crystal; symmetry; system; theory; remark; result
Ba3Cr2S6; R-3c; neutral barium self-interstitial, 44-atom cell; vdW-DF2; not the ground state; "total magnetic moment per cell 26 Bohr magnetons; highest spin magnetic moment among all atomic sites 3.458 Bohr magnetons"
Mg5Rh6Sn; Cmmm; (010)-oriented surface, 19.7 Å film; HSE06; -; work function 4.32 eV
Cu6PtZn; P-6m2; gold-for-copper substitution (site 1 of 2), 1 in 18; PBEsol; -; density of states within about 0.4 eV of the Fermi energy 0.346 states/eV per atom
ordered BaIrAl0.5In3.5; P2/m; -; r2SCAN; -; average volume per atom 25.0 Å³/atom
Zr3GaO; Cmcm; -; r2SCAN; -; "unit cell dimension a 3.482 angstrom; cell length b 11.18 angstrom; cell length c 8.708 angstrom; crystallographic density D_x 7.042 g/cm^3; avg. NN distance r_NN 2.387 angstrom; minimum nearest-neighbour distance 2.261 angstrom"
O5Sc2Sr2; C2/m; (010)-oriented surface, 8.2 Å film; PBEsol; -; CBM depth below vacuum 1.35 eV
CuLaRhZn; R3m; (11-20)-oriented surface, 4.3 Å film; r2SCAN; -; work function 3.81 eV
C2Co2Cr3FeY2; Fmmm; -; PBEsol; not the ground state; average distance from Cr to its 2 nearest neighbors 2.000 angstrom
S2SnTe2Zr; Pm; 2D sheet, 2 layers; r2SCAN+D3(BJ); -; "avg. NN distance r_NN 2.663 angstrom; thickness d from the bottommost to the topmost atom 9.749 angstrom; average interlayer spacing 6.482 angstrom"
ordered PtSe1.5Te0.5; Pm; bismuth-for-tellurium substitution, 1 in 4; rVV10; -; density of states within about 0.4 eV of the Fermi energy 0.321 states/eV per atom
MnTe2; Cmcm; neutral tellurium self-interstitial, 24-atom cell; HSE06; -; "density of states within about 0.4 eV of the Fermi energy 0.303 states/eV per atom; spin polarisation in the vicinity of the Fermi level 10.23 %; total magnetic moment per cell 0.568 Bohr magnetons; highest spin magnetic moment among all atomic sites 4.258 Bohr magnetons"
Ge2Pd2Th; I4/mmm; (100)-oriented surface, 4.3 Å film; MS-PBEl; -; density of states within about 0.2 eV of the Fermi energy 0.591 states/eV per atom
two-layer pseudowollastonite (CaO3Si); C2/c; gallium-for-silicon substitution (site 1 of 2), 1 in 6; PBEsol; -; "calculated max. energy gap near E_F 4.367 eV; calculated highest occupied to lowest unoccupied eigenvalue gap 0.000 eV"
Ga4In2SeTe5; -; 2D sheet; r2SCAN; doubtful; ionization potential 5.34 eV
IrAl3; P63/mmc; (0001) surface, 7.7 Å film; PBEsol; -; calculated bandgap energy 0.00 eV
NbW3CN3; P-6m2; Ta substituting for W, 1 in 9; PET-MAD-S 1.6 (machine-learned potential); -; energy of substitution -2.01 eV